Simulation summary

compound & symmetry & system & functional & calculated band gap [eV] \\
\hline
orthorhombic MgPbS2 & Pmmn, #59 & - & LDA (VWN) & 1.23 \\
triclinic InSeO3F & P-1, #2 & - & MN15 & 6.55 \\
tetragonal MgPd2Y3 & P4/mmm, #123 & - & HSE06 & 0.00 \\
tetragonal TaHf2Ge2 & P4/mbm, #127 & - & LDA & 0.00 \\
orthorhombic Ir2FeMo & Pmmm, #47 & with the lattice vectors of CrFeIr2 & TM & 0.00 \\
tetragonal Cu2BaP2 & I4/mmm, #139 & +3.6% biaxial (100) strain at constant perpendicular cell length & PBEsol & 0.00 \\
B2S2O9 & C2 & +1.5% biaxial strain in the (001) plane & HSE06+D3 & 9.17 \\
tetragonal Pt3CoLa2Ge4 & P-4m2, #115 & ferromagnetic (110) planes stacked antiferromagnetically & v2-sregTM & 0.00 \\
tetragonal Al4CN2Se & I-42m, #121 & - & MS2 & 0.68 \\
SrPbW2S8 & I-4 & - & HSE06 & 1.87 \\
monoclinic MoSeTe & Cm, #8 & - & rev-vdW-DF2 & 0.71 \\
tetragonal Fe3OsTa4 & P4/mmm, #123 & - & r²SCAN & 0.00 \\
calcium ferrite-type Al2CaO4 & Pnma, #62 & (001) biaxial strain, ε = +1.5% & r²SCANh & 6.55 \\
As8Te3 & R-3m & -1.5% biaxial strain in the (0001) plane & optB88-vdW & 0.00 \\
CsCoCl3 & P63/mmc & +2.25% biaxial strain in the (0001) plane, other dimensions held & PBEsol & 0.00 \\
Ba2CaAu & Pmmn & -0.8% biaxial strain in the (100) plane & PBEsol & 0.00 \\